Calculated properties

According to r²SCAN+rVV10, the etch step (*O)3Sn(OH) + HF(g) + H2O(g) → (*O)3SnF + H2O(g) + H2O(g) (HF replacing OH, with H2O as the proton's relay; Sn in place of the reacting Si atom) on hydroxylated α-cristobalite SiO₂(101) (4.9 OH/nm², single silanols) (1.63 nm² cell) (remark: the saddle covers only a later part of the step) has a Sn-F distance at the transition state (a bond that the reaction forms) of 1.92 Å, a O-H distance at the transition state (a bond that the reaction forms, shorter of two) of 0.96 Å, a O-H distance at the transition state (a bond that the reaction forms, longer of two) of 0.97 Å, a F-H distance at the transition state (a bond that the reaction breaks) of 1.95 Å, a O-H distance at the transition state (a bond that the reaction breaks) of 2.82 Å and a Sn-O distance at the transition state (a bond that the reaction breaks) of 3.40 Å.

According to DD-PBE0 on HSE06 geometries, the F interstitial in InGaZnO₄ (IGZO) (P2/m) (Ga and Zn ordered in rows, charge 0, spin 1/2, about Cs symmetry, nucleus: Zn with 4 O at 1.96 to 1.99 Å, 3.53 Å from the atom with the most spin, mean of 2 alike) has a net spin on the atom (in its Voronoi cell) of 0.004 electrons.